## 2H-phase MoTe2 (P63/mmc) with 4.17% Re-for-Mo substitution (dopant concentration 5.4×10²⁰ cm⁻³), bulk layered crystal, periodic array of neutral dopants, at the undoped r2SCAN+rVV10 lattice, site symmetry mm2, no spin-orbit coupling
r2SCAN on r2SCAN+rVV10 geometries results
remark: not checked against measurements; another form is close in energy, and other methods may prefer it; other states lie between the host-like edges
theoretical change in Eg with doping (host-like valence edge to host-like conduction edge): 0.005 eV

## gas-phase reaction MnCp(CO)2(N2) → MnCp(CO)(N2) + CO
a collision-limit estimate on CCSD(T)//PBE0-D3(BJ) results
remark: not checked against measurements
log10 k∞ (s⁻¹), upper bound, 200 °C: -2.6
log10 k∞ (s⁻¹), upper bound, 300 °C: 1.1
log10 k∞ (s⁻¹), upper bound, 400 °C: 3.8

## V_O defect in amorphous In-Ga-Zn oxide, In/Ga/Zn = 1/3/6, Fermi energy at EC, chemical potential set by ½O2
DD-PBE0 results
remark: a learned potential made the glass; not checked against measurements
standard deviation across samples of the minimum formation energy over all sites, charge +2: 0.24 eV
standard deviation across samples of the minimum formation energy over all sites, charge 0: 0.15 eV

## a-SiO2 with a surface OH coverage of 4.1 per nm², full inhibitor layer of benzaldehyde (bound by benzaldehyde + H* → C7H7O*), inhibitor coverage 3.4 nm⁻² (molecules), 1.45 nm² cell
rev-vdW-DF2//r2SCAN+rVV10 results
remark: r2SCAN+rVV10 missed its lab check on layers' densities and losses; one patch of a glass that a learned potential made; the slab has a lower form; this layer may not form
mean reaction energy per molecule: -0.49 eV
re-adsorption reaction energy of the least strongly bound molecule: -0.44 eV

## orthorhombic Ga1 Ni1 Y1 [Pnma], crystal structure from r2SCAN, cell edges b, a, c in order of increasing length
r2SCAN + Boltzmann transport with a constant mean free path results
remark: this method missed its lab check; a component's sign depends on the scattering that is assumed
normal Hall coefficient at 295 K (low field along a, negative for n-type conduction): -1.69 ×10⁻¹⁰ m³/C
ordinary Hall coefficient R0 at 295 K in a weak field parallel to b (negative for electron-like carriers): -6.03 ×10⁻¹⁰ m³/C
ordinary Hall coefficient R0 in the low-field limit (T = 295 K, H ∥ c, negative for electrons): -0.607 ×10⁻¹⁰ m³/C
ordinary RH at 295 K (low-field limit, directional average, negative if electron-like): -2.78 ×10⁻¹⁰ m³/C

## bare CoSi2(111), ending in a Si-Co-Si trilayer, surface Si atom (bonded to 2 Co and 2 Si, and to S of the adsorbate; level with the adsorbate-free surface's top heavy atom; one of 2 alike) beside adsorbed atomic S, coverage 0.91 per nm²
RPBE ΔSCF on r2SCAN+rVV10 geometries results
remark: its lab check passed, but had no case like this; a bond of the surface opens
binding energy of the Si 2p3/2 photoemission line (zero at the Fermi level, calibrated using one measured line): 99.32 eV
Si 2p3/2 core-level shift with respect to the substrate line: -0.17 eV

## a-InGaZnO4 model prepared by cooling at 270 K/ps, In atom (bonded to 6 O; 2.92 Å from the defect) at interstitial H (charge +1; as a hydroxyl; nearest metals Zn at 2.6 Å, Zn at 2.6 Å, Zn at 2.7 Å, In at 2.9 Å and Ga at 3.1 Å)
LAK on r2SCAN geometries results
remark: such values missed their lab check, which had only other elements; a learned potential made the glass
¹¹⁵In quadrupolar coupling constant C_Q: 308 MHz

## Ti-doped polar orthorhombic HfO2 (Pca2₁) with Ti on 9.38% of cation sites, stress-free, single Hf29Ti3O64 special quasirandom structure, lowest-barrier path found without constraints for polarization reversal in 32 formula units
r2SCAN+rVV10 results
remark: not checked against measurements; the saddle is unconfirmed
transition-state energy for polarization switching, relative to the initial polar state: 53.8 meV per formula unit

## Ru(10-11) with adsorbed cyclo-C(CH2CH3)CH2CH2CH2CH2CH
detailed balance with unit sticking on optB88-vdW//rev-vdW-DF2 results
remark: the same calculation in rev-vdW-DF2 missed its lab check on binding energies
lg(k_des/s⁻¹) at T = 200 °C: 1.3
lg(k_des/s⁻¹) at T = 300 °C: 4.2
lg(k_des/s⁻¹) at T = 400 °C: 6.2

## the reaction Ti(NH)F* + H* → Ti(NH)* + HF* on N/Ti-terminated TiN(100)
rev-vdW-DF2 results
remark: this method missed its lab check; freeing the products takes more than this barrier; a reactant or product has no intact minimum
activation barrier from reactants adsorbed at infinite separation: 2.27 eV

## *Hf(NH) → *Hf + *NH on HfN(100), Hf/N-terminated
optB88-vdW//rev-vdW-DF2 results
remark: this method puts whole depositions too far uphill; the program warned about an electronic state
ΔEr (each adsorbed species calculated separately): 2.03 eV

## gas-phase dissociation Ir(iPr-amd)(CO)⁺ → Ir(iPr-amd) + CO⁺, iPr-amd: N,N'-diisopropylacetamidinato
ωB97M-V//ωB97X-D3(BJ) results
remark: not checked against measurements
ΔE of dissociation at 0 K: 10.64 eV

## Cl-terminated Si(001)-(2×1) under −1.5% in-plane strain, reaction Sn (second layer) + Si (top layer) → Sn (top layer) + Si (second layer) (direct exchange between the top two layers; the two bonded atoms swap places directly, with no adatom or vacancy to help), 2.29 nm² slab cell
HSE06-D3(BJ)//r2SCAN+rVV10 results
remark: not checked against measurements
reaction energy: -0.02 eV

## an isolated pair of neutral B atoms, lowest electronic state found, spin-unrestricted
scalar-relativistic r2SCAN results
expectation value of S² at a separation of 0.25 Å: 0.00
expectation value of S² at a separation of 0.3 Å: 0.00
expectation value of S² at a separation of 0.35 Å: 0.00
expectation value of S² at a separation of 0.4 Å: 0.00
expectation value of S² at a separation of 0.45 Å: 0.00
expectation value of S² at a separation of 0.5 Å: 0.00

## Cr–In pair (neutral atoms, isolated), most stable electronic state found within the spin-unrestricted approach
scalar-relativistic MP2 results
remark: unlike r2SCAN's
net number of unpaired spins at a separation of 0.3 Å: 1
net number of unpaired spins at a separation of 1.4 Å: 7
net number of unpaired spins at a separation of 1.6 Å: 7
net number of unpaired spins at a separation of 1.8 Å: 7
net number of unpaired spins at a separation of 2 Å: 7

## anion-doped polar o-ZrO2 with 6.25% of the anion sites occupied by N and 3.12% of the O sites vacant as charge compensation, zero stress, Zr32O58N4 supercell, single domain, axis 1 ∥ long axis, axis 3 ∥ P (fluorite reference)
DFT-LDA results
remark: not checked against measurements; the polar phase is strongly distorted; a more distorted form of the stress-free polar phase is lower
e33: -0.43 C/m²
e31: 0.37 C/m²
e32: -0.68 C/m²
e15: 0.24 C/m²
e24: 1.15 C/m²